Calculated properties

At the r²SCAN+rVV10 with HSE06 band edges level, trigonal SnS2(0001)/hexagonal InN(0001)A shows a valence band offset of SnS2 with respect to InN of -0.383 eV and a conduction band offset of SnS2 with respect to InN of 1.22 eV.